DFT results

Compound & Symmetry & Theory & Optical anisotropy Δn & Index of refraction (n) \\
\hline
Na2Ti4O9 & C2/m & r²SCAN, of the electrons alone, at long wavelengths & 0.285 & 2.046 \\
ordered Ba0.5Ca0.5O2 & No. 123 & r²SCAN, of the electrons alone, at long wavelengths & 0.073 & 1.819 \\
scheelite-type BaMoO4 & I41/a & r²SCAN, of the electrons alone, at long wavelengths & 0.007 & 1.837 \\
perovskite LaLuO3 & - & r²SCAN, of the electrons alone, at long wavelengths & 0.054 & 2.085 \\
LaHfSbO6 & No. 149 & HSE06, of the electrons alone, at long wavelengths & 0.112 & 1.898 \\
HfTi2O6 & No. 12 & r²SCAN, of the electrons alone, at long wavelengths & 0.151 & 2.314 \\
TeSO4 & Cc & HSE06, of the electrons alone, at long wavelengths & 0.261 & 1.902 \\
Sc2SnO5 & C2/c & HSE06, of the electrons alone, at long wavelengths & 0.048 & 1.891 \\
Ruddlesden-Popper Ba2SnO4 & - & r²SCAN, of the electrons alone, at long wavelengths & 0.027 & 1.997 \\
xenotime-type ScAsO4 & - & HSE06, of the electrons alone, at long wavelengths & 0.135 & 1.889 \\
double perovskite La2MgGeO6 & - & r²SCAN, of the electrons alone, at long wavelengths & 0.040 & 2.094 \\
BiMg2VO6 & Cmcm & HSE06, of the electrons alone, at long wavelengths & 0.144 & 1.877 \\